substitutional Ag on Al sites at the Σ3 (111)[1-10] STGB in CsCl-structured NiAl, 3.52 solute atoms per nm²
functional: r2SCAN meta-GGA
minimum Ag–Ni separation: 2.68 angstrom
minimum Ag–Al separation: 2.88 angstrom
QTAIM (Bader) atomic charge of the Ag solute: -0.33 e
increase in normal expansion over the pure, solute-free grain boundary: 0.05 angstrom